## the reaction SiH2I2* → SiHI2* + H* on Ru/Si-terminated CsCl-type RuSi(110) precovered with 7.2 Cl per nm², 0.97 nm² cell
rev-vdW-DF2 results
remark: the surface itself rearranges; the layer rearranges into a higher form than its reference, and a lower one may exist
Si-H separation at the saddle point for the dissociating bond: 3.57 Å
absolute value of the transition-state imaginary frequency, frozen slab: 372 cm⁻¹
net Bader charge on the adsorbate in the activated complex: -0.09 e
ZPE correction to the forward barrier: -0.09 eV

## surface reaction Si₃H₈_ad → SiH₃SiHSiH₃_ad + H_ad on Si-terminated NbSi₂(101̄2) in the presence of 9.1 coadsorbed Cl per nm², supercell area of 1.53 nm²
rev-vdW-DF2 results
remark: the layer has a lower arrangement that the search missed; the barrier may be too high, as the path starts above the reactants' lowest state; the surface itself rearranges; the layer rearranges into a higher form than its reference, and a lower one may exist; the search may have missed a lower arrangement of the layer; may include a further rebuilding of the surface
Si-H separation at the saddle point for the dissociating bond: 1.93 Å
absolute value of the transition-state imaginary frequency, frozen slab: 905 cm⁻¹
net Bader charge on the adsorbate in the activated complex: -0.26 e
ZPE correction to the forward barrier: -0.06 eV

## the reaction SiH2Cl2* → SiHCl2* + H* on Co/Si-terminated CoSi(100) precovered with 1.3 iPr-amd per nm², 1.56 nm² cell, iPr-amd: N,N'-diisopropylacetamidinate
rev-vdW-DF2 results
Si-H separation at the saddle point for the dissociating bond: 2.64 Å
absolute value of the transition-state imaginary frequency, frozen slab: 443 cm⁻¹
net Bader charge on the adsorbate in the activated complex: -0.50 e
ZPE correction to the forward barrier: -0.07 eV

## the reaction SiH3N(CH3)2* → SiH2N(CH3)2* + H* on Si-terminated tetragonal MoSi2(112) precovered with 16.9 Si per nm², 1.24 nm² cell
rev-vdW-DF2 results
remark: the layer has a lower arrangement that the search missed; the surface itself rearranges; the layer rearranges into a lower form than its reference
Si-H separation at the saddle point for the dissociating bond: 1.65 Å
absolute value of the transition-state imaginary frequency, frozen slab: 193 cm⁻¹
net Bader charge on the adsorbate in the activated complex: -0.43 e
ZPE correction to the forward barrier: -0.09 eV

## Si₂H₆* + F* -> SiH₃SiH₂* + HF* on Si/Ti-terminated C54 TiSi₂ (131) (lattice parameters a < b < c)
rev-vdW-DF2 results
Si-H separation at the saddle point for the dissociating bond: 2.20 Å
dTS(H-F), forming bond: 1.13 Å
absolute value of the transition-state imaginary frequency, frozen slab: 509 cm⁻¹
net Bader charge on the adsorbate in the activated complex: -0.99 e
ZPE correction to the forward barrier: -0.06 eV

## the reaction SiH2I2* → SiHI2* + H* on Si-terminated TaSi2(10-12) precovered with 15.7 F per nm², 1.53 nm² cell
rev-vdW-DF2 results
remark: the layer has a lower arrangement that the search missed; the surface itself rearranges; the layer rearranges into a lower form than its reference; the search may have missed a lower arrangement of the layer; may include a further rebuilding of the surface
Si-H separation at the saddle point for the dissociating bond: 1.82 Å
absolute value of the transition-state imaginary frequency, frozen slab: 193 cm⁻¹
net Bader charge on the adsorbate in the activated complex: -0.16 e
ZPE correction to the forward barrier: -0.03 eV

## the reaction SiH2F2* → SiHF2* + H* on Si-terminated HfSi(210) (axes b < c < a)
rev-vdW-DF2 results
Si-H separation at the saddle point for the dissociating bond: 2.02 Å
absolute value of the transition-state imaginary frequency, frozen slab: 384 cm⁻¹
net Bader charge on the adsorbate in the activated complex: -0.94 e
ZPE correction to the forward barrier: -0.09 eV

## decomposition of surface-bound SiH(CH₃)₃ to surface-bound Si(CH₃)₃ and H on Ir(111) with 7.8 coadsorbed Si atoms per nm², supercell area of 1.03 nm²
rev-vdW-DF2 results
Si-H separation at the saddle point for the dissociating bond: 1.67 Å
absolute value of the transition-state imaginary frequency, frozen slab: 170 cm⁻¹
net Bader charge on the adsorbate in the activated complex: -0.04 e
ZPE correction to the forward barrier: -0.07 eV

## the reaction SiH3N(CH3)2* → SiH2N(CH3)2* + H* on Ni-terminated δ-Ni2Si(100) (axes b < a < c) precovered with 22.9 Ni per nm², 1.05 nm² cell
rev-vdW-DF2 results
Si-H separation at the saddle point for the dissociating bond: 2.02 Å
absolute value of the transition-state imaginary frequency, frozen slab: 546 cm⁻¹
net Bader charge on the adsorbate in the activated complex: 0.14 e

## cleavage of SiH₂Cl₂* into SiHCl₂* + H* on a Mo₃Si(110) slab terminated by Si and pre-covered by 3.7 N(CH₃)₂ per nm², supercell area of 1.35 nm²
rev-vdW-DF2 results
remark: the layer rearranges into a higher form than its reference, and a lower one may exist; the search may have missed a lower arrangement of the layer
Si-H separation at the saddle point for the dissociating bond: 2.21 Å
absolute value of the transition-state imaginary frequency, frozen slab: 374 cm⁻¹
net Bader charge on the adsorbate in the activated complex: -0.73 e
ZPE correction to the forward barrier: -0.05 eV

## SiHCl₃* → SiCl₃* + H* on Si-terminated PtSi(011) (b < a < c) with 17.7 Pt nm⁻² preadsorbed, supercell area of 1.58 nm²
rev-vdW-DF2 results
remark: the saddle is mainly another motion than the bond's breaking
Si-H separation at the saddle point for the dissociating bond: 1.55 Å
absolute value of the transition-state imaginary frequency, frozen slab: 37 cm⁻¹
net Bader charge on the adsorbate in the activated complex: 0.07 e
ZPE correction to the forward barrier: -0.01 eV